Simulation summary

1. reaction Mo(N(CH3)2)2* → Mo(CH3NCH2)(N(CH3)2)* + H* on Mo(321): harmonic transition-state theory on optB88-vdW//rev-vdW-DF2 (remark: the same calculation in rev-vdW-DF2 missed its lab check on barriers) log10(k1/s⁻¹), forward step, T = 200 °C 7.5, log10(k1/s⁻¹), forward step, T = 300 °C 8.4, log10(k1/s⁻¹), forward step, T = 400 °C 9.0, lg(k_rev/s⁻¹) at 300 °C, site-normalised, unit coverages 0.3
2. dissociation of adsorbed CHCH2OH into adsorbed CCH2OH and H on Ru(0001): harmonic transition-state theory on rev-vdW-DF2 (remark: this method missed its lab check on barriers) log10(k1/s⁻¹), forward step, T = 200 °C 12.3, log10(k1/s⁻¹), forward step, T = 300 °C 12.5, log10(k1/s⁻¹), forward step, T = 400 °C 12.7, lg(k_rev/s⁻¹) at 300 °C, site-normalised, unit coverages 7.6